Simulation summary

C₁₂H₉Br₂O₄P in Pc, No. 7 was studied in r²SCAN+rVV10, where its number of electrons in occupied 2p states per C atom equals 2.8, its occupied C 2p band centre relative to the VBM equals -4.50 eV, its number of electrons in occupied 1s states per H atom equals 0.7, its occupied H 1s band centre relative to the VBM equals -5.75 eV, its number of electrons in occupied 3p states per P atom equals 1.1 and its occupied P 3p band centre relative to the VBM equals -7.10 eV. KGaThBr₆ in P3̄1c, No. 163 was studied in r²SCAN+rVV10, where its number of electrons in occupied 5f states per Th atom equals 0.6, its occupied Th 5f band centre relative to the VBM equals -1.66 eV, its number of electrons in occupied 4p states per Br atom equals 5.3 and its occupied Br 4p band centre relative to the VBM equals -1.99 eV. Within r²SCAN, Pu6P5Cl in C2/m is found to have a number of electrons in occupied 3p states per Cl atom of 5.1 and a DOS-weighted average of E − EF over occupied Cl 3p states of -6.77 eV. Within r²SCAN, Ca₂Ni₄Ga₃Ge in P4̄m2, No. 115 is found to have a number of electrons in occupied 4s states per Ge atom of 1.5, a DOS-weighted average of E − EF over occupied Ge 4s states of -8.85 eV, a number of electrons in occupied 4p states per Ge atom of 3.2 and a DOS-weighted average of E − EF over occupied Ge 4p states of -3.37 eV. Mg3RhAu2Ga3 in P-62m was studied in r²SCAN, where its number of electrons in occupied 4p states per Ga atom equals 2.6 and its DOS-weighted average of E − EF over occupied Ga 4p states equals -3.38 eV. CaPt₂GaGe in P4/nmm, No. 129 was studied in r²SCAN, where its number of electrons in occupied 5d states per Pt atom equals 9.0, its DOS-weighted average of E − EF over occupied Pt 5d states equals -3.88 eV, its number of electrons in occupied 4s states per Ga atom equals 1.4, its DOS-weighted average of E − EF over occupied Ga 4s states equals -6.93 eV, its number of electrons in occupied 4p states per Ga atom equals 2.4 and its DOS-weighted average of E − EF over occupied Ga 4p states equals -3.49 eV. ordered YMg₀.₇₅Zn₀.₂₅ in P4/mmm, No. 123 was studied in r²SCAN, where its number of electrons in occupied 4d states per Y atom equals 2.5, its DOS-weighted average of E − EF over occupied Y 4d states equals -1.20 eV, its number of electrons in occupied 3d states per Zn atom equals 9.9 and its DOS-weighted average of E − EF over occupied Zn 3d states equals -7.07 eV. Within r²SCAN, RbTi₂(PO₄)₃ in R3̄c, No. 167 is found to have a number of electrons in occupied 4p states per Rb atom of 6.0, an occupied Rb 4p band centre relative to the VBM of -8.13 eV, a number of electrons in occupied 3d states per Ti atom of 1.9, an occupied Ti 3d band centre relative to the VBM of -3.90 eV, a number of electrons in occupied 3p states per P atom of 1.0 and an occupied P 3p band centre relative to the VBM of -5.14 eV. Sr₂PtAu₃In₄ in P4̄m2, No. 115 was studied in r²SCAN, where its number of electrons in occupied 5d states per Pt atom equals 9.2, its DOS-weighted average of E − EF over occupied Pt 5d states equals -2.89 eV, its number of electrons in occupied 5d states per Au atom equals 9.6, its DOS-weighted average of E − EF over occupied Au 5d states equals -4.89 eV, its number of electrons in occupied 5s states per In atom equals 1.4 and its DOS-weighted average of E − EF over occupied In 5s states equals -5.65 eV. RbPtAtO₆ in P312, No. 149 was studied in r²SCAN, where its number of electrons in occupied 2p states per O atom equals 4.8 and its occupied O 2p band centre relative to the VBM equals -2.82 eV. MnCrSbF6 in C2/c was studied in r²SCAN+U, where its number of electrons in occupied 5p states per Sb atom equals 1.6, its occupied Sb 5p band centre relative to the VBM equals -3.10 eV, its number of electrons in occupied 2p states per F atom equals 5.7 and its occupied F 2p band centre relative to the VBM equals -5.90 eV. SrEuTl2 in P4/mmm was studied in r²SCAN, where its number of electrons in occupied 6p states per Tl atom equals 2.3 and its DOS-weighted average of E − EF over occupied Tl 6p states equals -1.32 eV.